## Ir_2 on monolayer h-BN, adsorption only, no surface reaction
r2SCAN+rVV10 results
remark: this method missed its lab check
energy of the heaped or upright form less the flat-lying form: -0.47 eV

## orthorhombic HfO2 [Pca21], C(i)
DD-RSH-CAM results
distance from the C atom to its nearest neighbour, O (charge +4): 1.26 Å
distance from the C atom to its nearest neighbour, O (charge +2): 1.26 Å
distance from the C atom to its nearest neighbour, O (charge +1): 1.34 Å
distance from the C atom to its nearest neighbour, O (charge 0): 1.27 Å
distance from the C atom to its nearest neighbour, O (charge -1): 1.38 Å
distance from the C atom to its nearest neighbour, O (charge -2): 1.45 Å

## a-SiCN:H (39 at.% H, Si36N22C28H54), one Kr atom
rev-vdW-DF2 on r2SCAN+rVV10 geometries results
remark: not checked against measurements; the glass is a bond-switching model
solution energy at the lowest site (from the free gas, negative if bound, median over 5 cells): -0.23 eV

## aqueous Si–O bond cleavage by H2O, assisted by NH3, in the low-k organosilicate model cluster Si(CH3)3-OSiH3, 3 additional explicit waters, etchant concentration 1 mol/L, associative mechanism, alternative to the lowest-energy path located
ωB97M-V/SMD//B3LYP-D4 results
remark: this method missed its lab check
Gibbs energy barrier at 25 °C (largest rise from the reactants or any minimum reached first): 95.0 kJ/mol

## Ru(0001) with a quarter monolayer of atomic oxygen adsorbed at hcp hollows in a (2×2) arrangement, Ru atom (bonded to 7 C, and to 3 Ru of the surface) of intact adsorbed tricarbonyl(1,3-cyclohexadiene)ruthenium, adsorbate coverage of 0.99 per nm²
RPBE ΔSCF on r2SCAN+rVV10 geometries results
remark: not checked against measurements; less sure for a transition metal in a compound
core-level Ru 3d5/2 binding-energy shift (relative to Ru bonded to 7 C in gaseous Ru(chd)(CO)3, after adding the adsorbate-free surface's work function): -1.52 eV

## amorphous InGaZnO4, In atom (neighbours O at 2.03, 2.10, 2.15, 2.40 and 2.53 Å; H at 1.92 Å; nearest metal Zn at 3.00 Å; 1.92 Å from the defect) at interstitial H (charge -1; as H on metal; nearest metals In at 1.9 Å, In at 2.0 Å, Zn at 3.3 Å, Zn at 3.3 Å and Ga at 3.3 Å)
r2SCAN results
remark: such values missed their lab check, which had only other elements; a learned potential made the glass; usually not the lowest form at this charge
quadrupole coupling C_Q of ¹¹⁵In: -262 MHz
field-gradient asymmetry η: 0.35

## gas-phase dissociation Cu(acac)(OH2)⁺ → Cu(OH2)⁺ + acac, acac: acetylacetonato
ωB97M-V//ωB97X-D3(BJ) results
remark: not checked against measurements; the double hybrid and the other functionals disagree; a structure keeps a stray imaginary mode
dissociation energy at 0 K: 3.28 eV

## CH2* → CH* + H* on Mo(111)
harmonic transition-state theory on rev-vdW-DF2 results
remark: this method missed its lab check on barriers
log10 of the forward rate constant in s⁻¹ (200 °C): 11.2
log10 of the forward rate constant in s⁻¹ (300 °C): 11.4
log10 of the forward rate constant in s⁻¹ (400 °C): 11.6
log10 of the backward rate constant in s⁻¹ (300 °C, per site at unit coverages): 6.3

## wurtzite CdS, Mo(i), Δμi = 0 for all elements, relative to the elemental phases
r2SCAN+rVV10 with HSE06 band edges results
remark: a lower state may be missing; an unsure finite-size correction; not checked against measurements
formation energy with Fermi level in mid gap: 2.61 eV
most stable charge with Fermi level in mid gap: 3 e

## beta-Si3N4 [P63/m], N(i), charge +2, spin 1/2, about Cs symmetry, nucleus: N with 3 Si at 1.68 to 1.76 Å, 3.35 Å from the atom with the most spin, mean of 2 alike
PBEsol on HSE06 geometries results
isotropic ¹⁴N hyperfine coupling a: 2.55 MHz
axial ¹⁴N hyperfine coupling b (A∥ = a + 2b): 1.66 MHz
quadrupole coupling eQVzz/h of ¹⁴N: -1.82 MHz
net spin on the atom (in its Voronoi cell): 0.030 electrons

## solid Ga(dmap)2Cl, molecular crystal in the P-1 structure, primitive cell of 2 formula units
r2SCAN+rVV10//rev-vdW-DF2 results
remark: the same calculation in rev-vdW-DF2 missed its lab check on differences between like compounds; melting and decomposition are ignored
log10 of the vapor pressure in Pa (25 °C): -3.7
log10 of the vapor pressure in Pa (75 °C): -0.8
log10 of the vapor pressure in Pa (125 °C): 1.4
log10 of the vapor pressure in Pa (175 °C): 3.1
sublimation temperature at a vapor pressure of 1 Torr: 419 K

## gas-phase reaction LaCl3(NCMe) → LaCl3 + MeCN, NCMe: acetonitrile
r2SCAN-D4//PBE0-D3(BJ) results
remark: not checked against measurements
bond dissociation enthalpy at 298 K: 101.5 kJ/mol

## Cu(111) (clean surface), reaction Ru(tmm)(CO)3 → Ru(tmm)(CO)2* + CO* (Ru(tmm)(CO)3 = tricarbonyl(trimethylenemethane)ruthenium) at a full inhibitor layer of pivalic acid (bound by tBuCOOH → C5H9O2* + ½ H2; 3.4 per nm²), less one molecule per cell,, 1.48 nm² supercell, gas pressure 10 Pa
transition-state theory on optB88-vdW//r2SCAN+rVV10 results
remark: not checked against measurements; an unconfirmed saddle; the inhibitors move aside, over an unknown barrier; the product can fall back, so it assumes a further step that takes 1 s; with estimated vibrations
log10 of the net rate per site in s⁻¹, ignoring competing reactions (150 °C): -4.3
log10 of the net rate per site in s⁻¹, ignoring competing reactions (250 °C): -6.0
log10 of the net rate per site in s⁻¹, ignoring competing reactions (350 °C): -7.1

## hexagonal ZnO [P63mc], IDB* inversion domain boundary on (10-10), n = 2×10²⁰ cm⁻³
PBEsol on r2SCAN geometries results
remark: not checked against measurements
fault energy: 164 mJ/m²

## SiMe2(NMe2)2 adsorbed on bare RuO2(110), undissociated, 0.85 molecules/nm²
rev-vdW-DF2 results
remark: the same calculation in r2SCAN+rVV10 missed its lab check; at best metastable, as a reacted form is lower in r2SCAN+rVV10
adsorption energy (negative if bound): -2.04 eV

## Si4O5N2 glass, one Cl2 molecule, most favorable site in one cell, center to nearest glass atom 2.55 Å before insertion, shortest contact after insertion 2.80 Å for Cl–O, no thermal motion
r2SCAN+rVV10 results
remark: a learned potential made the glass; for the intact gas, which may also react with the glass
Bader charge of the molecule: -0.02 e
bond length in the molecule: 1.976 Å
largest displacement of an atom of the glass: 0.24 Å
strain energy of the glass: 0.14 eV